Calculated properties

* Ca3CrGaO6 [R-3c, #167]: PBE+U lattice parameter a 9.276 Å, c-axis lattice parameter 10.69 Å
* Cr3Ge [Cmmm, #65]: DFT-PBE DOS near EF (about ±0.2 eV) 0.911 states/eV per atom, avg. Fermi velocity vF 3.048 10⁵ m/s, energy relative to the Pm-3m phase 51.15 meV/atom
* Pb3HfZr2O9 [Cmmm, #65]: DFT-PBEsol atomic volume 14.1 Å3/atom
* HfPdS4 [P2/m, #10]: vdW-DF-C09 formation energy from the elements -1.16 eV atom⁻¹